Simulation summary

crystal & space group & system & method & remark & mean distance from H to 2 O neighbours (for the defect's H, 70-site cell, one k-point) [Å] & distance H···O (to the nearest acceptor that the defect's H faces, 70-site cell, one k-point) [Å] & bond length O-H (the shortest at the defect, 70-site cell, one k-point) [Å] \\
\hline
hexagonal La2O3 & P-3m1 & interstitial H next to interstitial O, charge -1, at a 6-fold site of O, C2h symmetry & PBEsol at r²SCAN's lattice & the structure may be metastable in r2SCAN & 1.172 & 1.172 & 1.171 \\